r2SCAN + SOC predicts that CB electrons in beta-tellurium dioxide [Pbca] has a Seebeck coefficient at 300 K (doping 1e+18 per cm³) of -424 μV/K, a Seebeck coefficient at 300 K (doping 1e+19 per cm³) of -232 μV/K and a Seebeck coefficient at 300 K (doping 1e+20 per cm³) of -77 μV/K.